First-principles data

Co$_{2}$Ag$_{3}$Al$_{3}$ (P4/mmm, No. 123) by SCAN+rVV10 => density of states within about 0.2 eV of the Fermi level 0.340 states/eV per atom, spin polarisation near the Fermi level -13.52 %, largest spin moment on one atom 1.246 μB
Lu$_{4}$SnSiS$_{2}$ (I$\bar{4}$m2, No. 119) by DFT-r2SCAN => density of states within about 0.2 eV of the Fermi level 0.163 states/eV per atom, shear modulus (Hill average) 52.68 GPa, Young's modulus (Hill average) 128.4 GPa, elastic constant C11 189.7 GPa, elastic constant C12 22.23 GPa, elastic constant C13 20.46 GPa
Au$_{4}$CuZnGa$_{2}$ (P4/mmm, No. 123), in the Rh$_{4}$CuZnGa$_{2}$ lattice by WC => density of states within about 0.2 eV of the Fermi level 0.234 states/eV per atom
Zr$_{2}$GeC MAX phase by DFT (LDA) => density of states within about 0.2 eV of the Fermi level 0.374 states/eV per atom